First-principles data

amorphous In-Ga oxide (In:Ga = 1:5), Ga atom (with a share of the trapped electrons; neighbours O at 1.84, 1.91 and 1.97 Å; nearest metal Ga at 2.43 Å; 1.39 Å from the defect) at an O vacancy with one H 2.9 Å away (charge -1; as H on metal; the missing O was bonded to 4 Ga; the metals nearest to the vacant site are Ga at 1.4 Å, Ga at 1.5 Å, Ga at 2.4 Å, Ga at 3.5 Å and Ga at 3.8 Å)
functional: r²SCAN
remark: not checked against measurements; a learned potential made the glass; metals trap two of the electrons, and in HSE06 such forms are almost never as stable as charge +1; without the cell's charged background, about 0.2 eV higher per unit of positive charge; with the core hole its sign may differ
ΔEB(Ga 1s, initial state) with respect to the pristine-film Ga average: -0.22 eV
initial-state chemical shift of the Ga 1s XPS binding energy from the same atom's defect-free value: -0.17 eV

a-Ga₂O₃, Ga atom (bonded to 5 O; to 4 O without the defect; 2.63 Å from the defect) at interstitial H (charge -1; as H on metal; nearest metals Ga at 1.7 Å, Ga at 1.8 Å, Ga at 2.6 Å, Ga at 2.9 Å and Ga at 3.2 Å)
functional: r²SCAN
remark: not checked against measurements; a learned potential made the glass; usually not the lowest form at this charge; without the cell's charged background, about 0.2 eV higher per unit of positive charge; with the core hole its sign may differ
ΔEB(Ga 1s, initial state) with respect to the pristine-film Ga average: -0.60 eV
initial-state chemical shift of the Ga 1s XPS binding energy from the same atom's defect-free value: -0.58 eV

amorphous Ga-Zn-O with Ga:Zn = 1:1, Ga atom (bonded to 4 O; 2.09 Å from the defect) at an O vacancy with one H 2.8 Å away (charge -1; as H on metal; the missing O was bonded to 2 Ga and 1 Zn; the metals nearest to the vacant site are Ga at 1.5 Å, Zn at 1.9 Å, Ga at 2.1 Å, Zn at 3.3 Å and Ga at 3.4 Å)
functional: r²SCAN
remark: not checked against measurements; a learned potential made the glass; metals trap two of the electrons; without the cell's charged background, about 0.2 eV higher per unit of positive charge; with the core hole its sign may differ
ΔEB(Ga 1s, initial state) with respect to the pristine-film Ga average: -0.47 eV
initial-state chemical shift of the Ga 1s XPS binding energy from the same atom's defect-free value: -0.27 eV

amorphous In-Ga oxide (In:Ga = 1:2), Ga atom (bonded to 4 O; 3.79 Å from the defect) at an O vacancy (charge 0; the missing O was bonded to 2 In and 2 Ga; nearest metals Ga at 1.5 Å, In at 1.8 Å, In at 2.2 Å, Ga at 2.5 Å and Ga at 3.7 Å)
functional: r²SCAN
remark: not checked against measurements; a learned potential made the glass; with the core hole its sign may differ
ΔEB(Ga 1s, initial state) with respect to the pristine-film Ga average: 0.24 eV
initial-state chemical shift of the Ga 1s XPS binding energy from the same atom's defect-free value: -0.17 eV